Simulation summary

According to HSE06+BSE, BaLiSeF (P4/nmm, No. 129) has a refractive index at λ = 589 nm from the Bethe–Salpeter equation of 2.243.
According to HSE, wurtzite ZnO (P63mc) (-2.4% biaxial strain in the (10-10) plane) has a lattice parameter c of 5.110 Å, a mass per unit volume of 5.743 g/cm^3, a mean NN distance of 1.970 Å, a distance from oxygen to the closest atom in its first coordination shell of 1.970 Å, a longest O bond length in the first coordination shell of 1.981 Å and a (10-10) out-of-plane strain of 2.621 %. Experiment gives unstrained ZnO (P63mc) a = 3.24, c = 5.18 Å (298 K). Experiment gives unstrained ZnO (zincite, P63mc) a density of 5.67 g/cm³.
At the PBEsol+SOC level, the Y-Co-In compound YCo2In (P63/mmc, No. 194) shows an electronic DOS in a window of about ±0.2 eV centered on the Fermi energy of 1.234 states/eV per atom, a largest local magnetic moment (spin contribution) of 1.045 Bohr magnetons and a maximum on-site orbital magnetic moment (absolute value) of 0.042 Bohr magnetons.
According to LDA, NbIr (P4/mmm) (+2% uniaxial strain along [001], other dimensions held) (remark: doubtful) has a strain-induced change in total energy of 9.438 meV atom⁻¹.
According to LAK, Hf3Te2 (I4/mmm) has an electronic DOS in a window of about ±0.2 eV centered on the Fermi energy of 0.362 states/eV per atom.
According to r²SCAN, the Au-Ni compound Au7Ni2 (P-31m, No. 162) (uniaxial strain ε = -1.5% along [1-100]) has an electronic DOS in a window of about ±0.2 eV centered on the Fermi energy of 0.588 states/eV per atom, a strain-induced change in total energy of 1.043 meV atom⁻¹ and a tension-positive uniaxial stress of -1.379 GPa.
According to MS-PBEl, Ag6AsPO8 (R3, No. 146) has a calculated band-gap energy of 0.49 eV.
At the PET-OMat-S (machine-learned potential) level, HfV3Cd2C2 (P3m1) shows a modulus of rigidity (Hill average) of 63.98 GPa, a Young's modulus (Voigt–Reuss–Hill average) of 162.9 GPa, a C11 of 215.9 GPa, a C12 of 63.01 GPa, a C13 of 78.66 GPa and a C33 of 202.8 GPa.